DFT results

* aqueous [Co(NCS)(H2O)5]⁺, octahedral, quartet, ligand bound by 1 N; ligand, in any protonation state: thiocyanate: ωB97M-V/SMD//B3LYP-D4 with no outer waters Co–N(ligand) WBI 0.26, lowest Co–OH2 Wiberg bond index 0.14, largest Co–water Wiberg bond order 0.15
* aqueous [Co(C₂H₃N)(H₂O)₅]²⁺ ion, octahedral, quartet, ligand bound by 1 N; ligand, in any protonation state: acetonitrile: ωB97M-V/SMD//B3LYP-D4 with no outer waters Co–N(ligand) WBI 0.21, lowest Co–OH2 Wiberg bond index 0.15, largest Co–water Wiberg bond order 0.16